First-principles data

| Formula | System | Theory | Remark | Result |
|---|---|---|---|---|
| Ru-site Ta at the [1-10] symmetric tilt Σ3 (112) grain boundary in CsCl-type RuAl | solute concentration at the boundary of 1 atom/0.87 nm² | DFT (r2SCAN) | not checked against measurements; the host has moments that may be an artifact | E<sub>seg</sub>,min (from a substitutional site in bulk RuAl, negative if bound) -0.72 eV |
| Cu substituting for Ru at the coincidence interface of RuAl(110) with N-terminated TiN(111) | one solute atom per 1.64 nm², matched at 13:21 surface cells, rotated by 11.3°, TiN strained by 1.7% and -1.2% | DFT (PBEsol) | not checked against measurements; an idealized interface, with no sites tried inside the TiN | E<sub>seg</sub>,min (from a substitutional site in bulk RuAl, negative if bound) -0.46 eV |
| Cu substituting for Ru at the metastable form of the coincidence interface of RuAl(110) with O-terminated α-quartz SiO2(0001) | solute on the most open Ru site, one per 1.26 nm², 10:6 cell match, 0° rotation, SiO<sub>2</sub> strain 1.1% and -1% | DFT (r2SCAN) | not checked against measurements; an idealized interface, with no sites tried inside the SiO2; the partner has distorted; the clean interface may be only metastable; the host has moments that may be an artifact; the interface was relaxed in a higher electronic state | segregation energy relative to a substitutional site in bulk RuAl (negative = favorable segregation) -0.88 eV |